Simulation summary

Task: estimate the HISS result for GaZnAsS (R3m, No. 160) (at the lattice parameters of CdGaAsS).
Answer: calculated bandgap energy 1.66 eV